First-principles data

formula & symmetry & system & functional & remark & result \\
\hline
Hf3TiSSe7 & P3m1, No. 156 & - & rVV10 & - & elastic stiffness coefficient c44 11.19 GPa; Poisson's ratio νH in the Hill approximation 0.239 \\
In6P5N & C222, No. 21 & - & PET-MAD-S 1.6 (machine-learned potential) & - & Voigt–Reuss–Hill shear modulus 33.79 GPa; VRH Young's modulus 87.90 GPa; Poisson's ratio νH in the Hill approximation 0.300; empirical-model Hv 5.103 GPa; longitudinal wave velocity of the polycrystalline aggregate 4.863 km/s; polycrystalline shear wave velocity 2.597 km/s \\
Cd3BeTe3Se & R3m, No. 160 & - & GGA-PBEsol & doubtful & static εr 11 \\
InCu4Mn & F-43m, No. 216 & - & PET-OMat-S (machine-learned potential) & without LO-TO splitting & highest phonon wavenumber at q = 0 (without LO–TO splitting) 319 cm^-1 \\
PbKCsF6 & P3m1, No. 156 & - & GGA-PBEsol & - & calculated band gap 3.7 eV \\
BiAgLi2Cl6 & R3, No. 146 & - & PBEsol+D3(BJ) & - & calculated lowest direct band-gap energy E_dir 2.984 eV \\
Ga2Al2LuN5 & R3m, No. 160 & - & GGA-PBEsol & - & CBM effective mass 0.23 m_e \\
MoF2Cl2 & P2/c, No. 13 & at 4.5 GPa & r2SCAN+rVV10 & doubtful: two programs disagree under rVV10 & maximum spin magnetic moment on a single atom 1.172 Bohr magnetons \\